Task: estimate the RPA@r²SCAN result for ordered HfSi<sub>0.25</sub>Ge<sub>0.75</sub> (Pm-3m).
Answer: energy of mixing from HfSi and HfGe in the Fm-3m structure -7.454 meV/atom